Computed values

DFT-r2SCAN run on iridium silicide IrSi [Pnma, orthorhombic], I_i, most stable site, I takes a site of Si and pushes that atom out, I next to 6 Ir and 3 Si, host Si displaced off the lattice sites finished: Bader charge on I = 0.30 e, QTAIM atomic basin volume of I = 18.7 Å^3
DFT-r2SCAN run on Al [Fm-3m, cubic], vacancy-trapped iodine, I next to 12 Al finished: Bader charge on I = -1.32 e, QTAIM atomic basin volume of I = 28.3 Å^3